DFT results

According to r2SCAN meta-GGA, As2CaRu2 (space group I4/mmm) has a √⟨u_c²⟩ of Ca at 298 K of 0.096 Å, an rms displacement of Ca perpendicular to c at 298 K of 0.102 Å, a √⟨u_c²⟩ of Ru at 298 K of 0.091 Å, an rms displacement of Ru perpendicular to c at 298 K of 0.060 Å, a √⟨u_c²⟩ of As at 298 K of 0.080 Å and an rms displacement of As perpendicular to c at 298 K of 0.070 Å. At the r2SCAN + spin-orbit coupling level, Hg4BeSe5 (space group I-4) (remark: The undoped crystal's own electrons and holes change the coefficient by 10 μV/K or more up to 10¹⁹ per cm³ at 300 K, up to 10¹⁹ at 600 K and up to 10²⁰ at 900 K, and the second set's often at heavier doping and lower temperature too. Those values, of which some even have their sign reversed, hang on the gap, and on giving electrons and holes the same relaxation time. r2SCAN usually makes a gap too narrow. HSE06 gives these bands a gap of 0.50 eV) shows an intrinsic Seebeck coefficient at 300 K of -117 μV K⁻¹, an intrinsic Seebeck coefficient at 600 K of -92 μV K⁻¹ and an intrinsic Seebeck coefficient at 900 K of -82 μV K⁻¹. At the r2SCAN meta-GGA level, half-Heusler CoHfSb (space group F-43m) (remark: signs depend on the cell's orientation) shows an electronic EO coefficient r41^el of 0.47 pm/V. According to r2SCAN+U, delafossite CuFeO2 (space group R-3m) has a vib. free energy (50 K) of 61 meV per atom, a vib. free energy (100 K) of 59 meV per atom, a vib. free energy (200 K) of 48 meV per atom, a vib. free energy (298 K) of 29 meV per atom, a vib. free energy (600 K) of -66 meV per atom and a vib. free energy (1000 K) of -248 meV per atom. According to r2SCAN and HSE06, AgBaF6Zn (space group C2) has an optical permittivity ε_opt of 2.33, an ionic dielectric constant of 6.92, an index of refraction of 1.53, a birefringence of 0.128, a sub-bandgap reflectance of 0.043 and an αe of 11.1 Å³ per formula unit. According to r2SCAN meta-GGA, high-pressure orthorhombic FeP4 has a powder d_eff of 41.2 pm/V, a maximum second-order NLO coefficient d for co-polarized fundamental and SH waves of 56.3 pm/V and a nonlinear optical Miller delta δM of 0.010 pm/V. According to r2SCAN meta-GGA, Gd2GeO5 (space group P21/c) has a specific heat cv at 298 K of 0.334 J g⁻¹ K⁻¹. According to HSE06 hybrid DFT, n-type carriers in CsNdO2 (space group P63/mmc) has a Seebeck coefficient S at T = 600 K and doping concentration 1e+18 cm⁻³ of -608 μV K⁻¹, a Seebeck coefficient S at T = 600 K and doping concentration 1e+19 cm⁻³ of -411 μV K⁻¹, a Seebeck coefficient S at T = 600 K and doping concentration 1e+20 cm⁻³ of -220 μV K⁻¹ and a Seebeck coefficient S at T = 600 K and doping concentration 1e+21 cm⁻³ of -69 μV K⁻¹.